Task: estimate the Hartree-Fock result for CaS3 (space group Aea2) (remark: doubtful: it relaxed to a cell whose proportions differ from the given one's by over 8%).
Answer: volume per atom 25.7 Å³ per atom

Q: What does PBEsol give for Cs2Rb2OIBr (space group I4mm, tetragonal) (remark: doubtful)?
A: The one-third of the trace of the high-frequency dielectric tensor is 2.999 and the long-wavelength refractive index n$_∞$ averaged over polarisation directions is 1.732.

Q: What does r2SCAN give for Cd$_4$SnSe$_5$ (space group I4/mmm, No. 139) (+2% uniaxial strain along [110], other dimensions held)?
A: The density of electronic states g(E) within roughly 0.2 eV on either side of the Fermi level is 0.129 states/eV per atom, the elastic strain energy is 3.051 meV per atom and the tension-positive uniaxial stress is 2.034 GPa.

Q: What does MACE-MPA-0+D3(BJ) (machine-learned potential) give for BiSbIn2O6 (space group R3)?
A: The G$_H$ is 21.28 GPa, the VRH Young's modulus is 57.94 GPa, the maximum zone-centre phonon frequency ω$_{max}$ of the modelled cell is 596.3 1/cm, the Hill-averaged Poisson ratio is 0.361, the speed of sound (longitudinal, polycrystalline) is 3.637 km s⁻¹ and the polycrystalline shear wave velocity is 1.696 km s⁻¹.

Task: estimate the PBEsol result for Mg$_3$ZnSTe$_3$ (space group R3m, No. 160).
Answer: bulk modulus K 43 GPa

Task: estimate the LDA result for SrZn2In (space group F-43m).
Answer: volume per atom 21.0 Å³ per atom

Task: estimate the MS0 result for BaCaHf$_2$O$_6$ (space group Imm2, No. 44).
Answer: volume per atom 13.6 Å³ per atom

Q: What does r2SCAN give for Cd$_4$SnSe$_3$Te$_2$ (space group R3m, No. 160)?
A: The density of electronic states g(E) within roughly 0.2 eV on either side of the Fermi level is 0.165 states/eV per atom.

Task: estimate the PBEsol result for MgTlInCl$_4$ (space group Cm, No. 8).
Answer: low-frequency dielectric constant 17.1

Q: What does PBEsol give for MoPdNi$_4$ (space group F$\bar{4}$3m, No. 216) (remark: without LO-TO splitting)?
A: The highest optical phonon frequency at Γ is 448 1/cm.

Task: estimate the r2SCAN result for TiMoCu (space group P4/nmm, No. 129).
Answer: ρ$_{ph}$(300 K) in the ab plane 11.03 μΩ cm, ρ$_c$ (phonon-limited, 300 K) 20.02 μΩ cm, EPC constant λ 0.261 and mean free path l$_e$ of conduction electrons at 300 K 9.902 nm

Q: What does PET-OMAD-S (machine-learned potential) give for Cs$_2$Ba$_2$AsSb (space group P4mm, No. 99)?
A: The elastic modulus C$_{44}$ is 1.25 GPa, the Hill-averaged Poisson ratio is 0.373, the speed of sound (longitudinal, polycrystalline) is 2.059 km s⁻¹, the polycrystalline shear wave velocity is 0.927 km s⁻¹ and the θ$_D$ from elastic constants is 86.13 K.

Q: What does PET-OMat-S (machine-learned potential) give for BaRu$_2$Sb$_2$ (space group I4/mmm, No. 139)?
A: The ΔE$_f$ is -0.40 eV per atom.

Task: estimate the PBEsol result for Au$_5$Pt$_3$ (space group P4/mmm, No. 123).
Answer: volume per atom 16.2 Å³ per atom

Task: estimate the HSE06 result for Zr$_3$TiO$_8$ (space group P$\bar{4}$3m, No. 215) (+0.8% biaxial strain in the (001) plane).
Answer: theoretical direct gap E$_g$,dir 5.131 eV

Q: What does MACE-MPA-0 (machine-learned potential) give for Sc2TiGaC (space group P4/mmm)?
A: The G$_H$ is 85.26 GPa, the VRH Young's modulus is 202.3 GPa, the elastic modulus C$_{11}$ is 208.0 GPa, the elastic modulus C$_{12}$ is 41.54 GPa, the elastic modulus C$_{13}$ is 55.43 GPa and the elastic modulus C$_{33}$ is 253.4 GPa.